{"formula": "BiMnV2Te2", "sg": "P-3m1", "xc": "r²SCAN+rVV10", "atomic volume [Å3/atom]": 23.2}
{"formula": "trigonal KLiMg₂Sb₂ (0001)", "sg": "#164", "xc": "r²SCAN", "γ_surf [J m⁻²]": 0.14}